Task: estimate the r²SCAN ΔSCF result for Hf on the Ga site (Hf$_\text{Ga}$) in zinc-blende gallium phosphide (F-43m, No. 216) (charge +1, atom: P with 3 Ga at 2.39 Å and 1 Hf at 2.49 Å, 2.5 Å from the defect) (remark: such values missed their lab check, which had only other elements; one k-point can split like atoms by about 0.3 eV).
Answer: P 2p core-level shift relative to the perfect crystal 0.15 eV, initial-state term of ΔE$_{B}$(P 2p) (defective minus perfect crystal) 0.08 eV and core-hole screening component of the phosphorus 2p XPS chemical shift vs. the defect-free crystal 0.07 eV